DFT results

PET-OMat-S+D3(BJ) (machine-learned potential) predicts that hexagonal ordered GaSe₀.₇₅S₀.₂₅ (P6̄m2) has an arithmetic mean of the Voigt and Reuss shear moduli of 19.82 GPa, a VRH Young's modulus of 49.30 GPa, an elastic constant C11 of 97.27 GPa, an elastic constant C12 of 27.38 GPa, an elastic constant C13 of 10.06 GPa and an elastic constant C33 of 36.96 GPa. PET-MAD-S 1.6 (machine-learned potential) gives orthorhombic ordered In₀.₂₅Ga₀.₇₅As₀.₅Sb₀.₅ (Fmm2) an arithmetic mean of the Voigt and Reuss shear moduli of 31.29 GPa, a VRH Young's modulus of 78.47 GPa, an ω_max(Γ) of the simulation cell of 237.9 cm⁻¹, a Ga₂AsSb–In₂AsSb mixing energy (P4̄m2 endmembers as reference) of 10.48 meV/atom, a Poisson's ratio νH in the Hill approximation of 0.254 and a Vickers hardness (empirical model) of 4.725 GPa. PET-OMat-S (machine-learned potential) gives trigonal intermetallic HfV₈W₃ (P3m1) an arithmetic mean of the Voigt and Reuss shear moduli of 68.87 GPa, a VRH Young's modulus of 185.3 GPa, an elastic constant C11 of 298.7 GPa, an elastic constant C12 of 146.0 GPa, an elastic constant C13 of 155.6 GPa and an elastic constant C33 of 280.8 GPa. MACE-MPA-0 (machine-learned potential) predicts that MgCd2Zn2Se5 (R3m) has an arithmetic mean of the Voigt and Reuss shear moduli of 16.99 GPa, a VRH Young's modulus of 45.36 GPa, an elastic constant C11 of 73.33 GPa, an elastic constant C12 of 33.51 GPa, an elastic constant C13 of 28.74 GPa and an elastic constant C33 of 83.19 GPa. MACE-MPA-0 (machine-learned potential) gives triclinic TiAlBr₂Cl₄ (P1̄) an arithmetic mean of the Voigt and Reuss shear moduli of 22.25 GPa, a VRH Young's modulus of 51.74 GPa, an ω_max(Γ) of the simulation cell of 287.1 cm⁻¹, a Poisson's ratio νH in the Hill approximation of 0.163, a polycrystalline P-wave velocity of 4.151 km/s and a polycrystalline transverse sound velocity of 2.634 km/s. PET-OMat-S (machine-learned potential) predicts that orthorhombic intermetallic NbV₅IrAu (Pmm2) has an arithmetic mean of the Voigt and Reuss shear moduli of 82.93 GPa, a VRH Young's modulus of 218.7 GPa, an ω_max(Γ) of the simulation cell of 336.5 cm⁻¹, a V₆IrAu–Nb₆IrAu mixing energy (Pm3̄ endmembers as reference) of 40.23 meV/atom, a Poisson's ratio νH in the Hill approximation of 0.319 and a polycrystalline P-wave velocity of 5.471 km/s. PET-MAD-S 1.6 (machine-learned potential) gives tetragonal intermetallic Mg₃AgIn₁₂ (P4/mmm) an arithmetic mean of the Voigt and Reuss shear moduli of 6.35 GPa, a VRH Young's modulus of 18.16 GPa, an elastic constant C11 of 54.60 GPa, an elastic constant C12 of 39.74 GPa, an elastic constant C13 of 37.66 GPa and an elastic constant C33 of 55.29 GPa. MACE-MPA-0 (machine-learned potential) gives monoclinic intermetallic NiCu₂AgAl (Pm) an arithmetic mean of the Voigt and Reuss shear moduli of 41.48 GPa, a VRH Young's modulus of 111.3 GPa, an ω_max(Γ) of the simulation cell of 347.1 cm⁻¹, a NiCu₃Al–NiAg₃Al mixing energy (R3m endmembers as reference) of 40.24 meV/atom, a Poisson's ratio νH in the Hill approximation of 0.341 and a polycrystalline P-wave velocity of 4.699 km/s.